DFT results

compound & space group & functional & remark & E$_f$ [eV/atom] \\
\hline
C2 Ge1 Si2 Sn1 & P3m1, No. 156 & LDA & doubtful: it includes the strain energy of another functional's geometry & 0.09 \\
La2CuZrS6 & Fm-3m & SevenNet-0 (machine-learned potential) & - & -1.29 \\
PbSiAs2 & R3m & rev-vdW-DF2 & - & 0.13 \\
As2 Cr2 O7 & C2/m, No. 12 & PBE+U & - & -1.82 \\